First-principles data

Task: estimate the rev-vdW-DF2 result for adsorbed Ru(PF$_3$)$_4$ on Al/Ru-terminated RuAl(110) (remark: some starts fell apart, so it may be short-lived).
Answer: shortest Ru_ads–Ru_surf distance 2.74 Å, nearest surface Al distance from adsorbate Ru 2.85 Å, nearest surface Ru distance from adsorbate P 2.28 Å, nearest surface Ru distance from adsorbate F 2.18 Å, longest Ru-P bond length in the adsorbate 2.43 Å and longest F-P bond length in the adsorbate 1.82 Å

Q: What does rev-vdW-DF2 give for Ru(EtCp)2 adsorbed on Ru(10-15) precovered with 5.9 O per nm² (surface cell area 1.69 nm²) (remark: the layer rearranges into a higher form than its reference, and a lower one may exist; an adsorbate's ring lies on the surface, and has nearly left its metal; an adsorbed state may be short-lived; the search may have missed a lower arrangement of the layer)?
A: The shortest Ru_ads–Ru_surf distance is 2.56 Å, the nearest surface Ru distance from adsorbate C is 2.19 Å, the longest intra-adsorbate C-C bond length is 1.54 Å, the longest Ru-C bond length in the adsorbate is 2.31 Å, the Ru-H bond length of the adsorbed species is 1.90 Å and the C-H bond length of the adsorbed species is 1.16 Å.